Computed values

4-atom Ni cluster on the Cu(100) surface, lowest flat-lying form / r2SCAN+rVV10 / minimum Ni–Ni distance within the cluster 2.33 Å / shortest distance to a surface Cu atom 2.40 Å / qB(cluster) -0.07 e / Hirshfeld net spin population N↑ − N↓ of the cluster 3.6 μB / cluster/support interaction energy with the isolated cluster kept at its adsorbed geometry (positive for attraction) 9.11 eV
Ni_3 on clean distorted-cubic TaN(100), lowest flat-lying form / DFT (PBEsol) (remark: a soft, vacancy-free slab, unlike the real crystal) / minimum Ni–Ni distance within the cluster 2.42 Å / shortest distance to a surface N atom 1.81 Å / qB(cluster) -0.45 e / Hirshfeld net spin population N↑ − N↓ of the cluster 0.0 μB / cluster/support interaction energy with the isolated cluster kept at its adsorbed geometry (positive for attraction) 8.79 eV